DFT results

a-InGaZnO₄ (cooling rate 3 K/ps), O atom (bonded to 1 In, 1 Ga and 1 Zn; 3.80 Å from the defect) at interstitial H (charge -1; as a hydroxyl; nearest metals Zn at 2.2 Å, In at 2.6 Å, Ga at 2.6 Å, In at 2.7 Å and In at 2.8 Å) / DFT-r2SCAN (remark: not checked against measurements; a learned potential made the glass; metals trap two of the electrons, and in HSE06 such forms are almost never as stable as charge +1; includes a lasting rearrangement of the glass; without the cell's charged background, about 0.2 eV higher per unit of positive charge; with the core hole its sign may differ) / initial-state O 1s core-level shift (CLS) from the mean O binding energy in the defect-free film -0.07 eV / initial-state contribution to the O 1s binding energy shift, referenced to the same atom with no defect present 0.07 eV